| compound | space group | case | theory | remark | result |
|---|---|---|---|---|---|
| 4H-SiC | - | Ni interstitial, total spin moment of 1 μB in the +1 charge state and 0 μB in the 0 charge state | DD-r²SCAN | - | total mass-weighted distortion ΔQ (+1/0) 1.30 amu^½ Å; maximum displacement of any atom between the q = +1 and q = 0 geometries 0.13 Å |
| Si | - | Ge–vacancy pair, total spin moment of 1 μB in the +1 charge state and 0 μB in the 0 charge state | DD-r²SCAN | the spin is unsure | total mass-weighted distortion ΔQ (+1/0) 6.24 amu^½ Å; maximum displacement of any atom between the q = +1 and q = 0 geometries 0.40 Å |
| HfO$_2$ | Pca2$_1$, no. 29 | Ti substituting for Hf, total spin moment of 1 μB in the -1 charge state and 2 μB in the -2 charge state | HISS | - | total mass-weighted distortion ΔQ (-1/-2) 1.48 amu^½ Å; maximum displacement of any atom between the q = -1 and q = -2 geometries 0.12 Å |
| GaN | - | Sb substituting for Ga, total spin moment of 1 μB in the +1 charge state and 0 μB in the 0 charge state | r2SCAN | - | total mass-weighted distortion ΔQ (+1/0) 3.71 amu^½ Å; maximum displacement of any atom between the q = +1 and q = 0 geometries 0.64 Å |
| α-quartz SiO$_2$ | - | Fe substituting for Si, total spin moment of 5 μB in the -1 charge state and 4 μB in the -2 charge state | HSE06 | - | total mass-weighted distortion ΔQ (-1/-2) 2.23 amu^½ Å; maximum displacement of any atom between the q = -1 and q = -2 geometries 0.19 Å |
| beta-Si$_3$N$_4$ | P6$_3$/m, no. 176 | antisite N on the Si sublattice, net spin moment: 1 μB for charge 0, 0 μB for charge -1, metastable defect configuration for charge 0 | r2SCAN | - | total mass-weighted distortion ΔQ (0/-1) 0.93 amu^½ Å; maximum displacement of any atom between the q = 0 and q = -1 geometries 0.09 Å |